First-principles data

| formula | symmetry | case | functional | remark | top zone-centre optical mode [cm-1] |
|---|---|---|---|---|---|
| triclinic C2H2BClF3N | #2 | at 0.5 GPa | r2SCAN+D3(BJ) | without LO-TO splitting | 3157 |
| tetragonal Hg3SeTe2 | #119 | - | Stillinger-Weber (force field) | without LO-TO splitting | 203 |
| monoclinic GaOsMn4 | #12 | - | PET-OMat-S (machine-learned potential) | without LO-TO splitting | 258 |
| hexagonal Sc3Sb2Te | #194 | - | MACE-MPA-0 (machine-learned potential) | without LO-TO splitting | 207 |
| monoclinic AgScS2O8 | #12 | - | MACE-MPA-0 (machine-learned potential) | without LO-TO splitting | 1161 |
| trigonal Sn2Pb4SeTe5 | #156 | - | MACE-MPA-0 (machine-learned potential) | without LO-TO splitting | 143 |
| orthorhombic SnCu2MgTe4 | #38 | - | SevenNet-l3i5 (machine-learned potential) | without LO-TO splitting | 241 |
| K2TaNbO6 | Cm | - | PBEsol | without LO-TO splitting | 824 |
| monoclinic C6H6N2OSe2 | #4 | - | rVV10 | without LO-TO splitting | 3349 |
| C28H22O2S4 | P21/c | at 4 GPa | r2SCAN+D3(BJ) | without LO-TO splitting | 3270 |
| Ge2Sn7C3 | Cm | - | PET-MAD-S 1.6 (machine-learned potential) | without LO-TO splitting | 640 |
| rhombohedral KSbTe2 | #160 | - | PBEsol | without LO-TO splitting | 158 |
| tetragonal AlHf2 | #139 | - | PBEsol | without LO-TO splitting | 270 |
| CdCoO2 | P4/mmm | - | vdW-DF2 | without LO-TO splitting | 406 |
| tetragonal AgCrNb2 | #123 | - | MACE-MPA-0 (machine-learned potential) | without LO-TO splitting | 170 |
| orthorhombic ordered HgSe0.125Te0.875 | #25 | - | PET-OMAD-S (machine-learned potential) | without LO-TO splitting | 153 |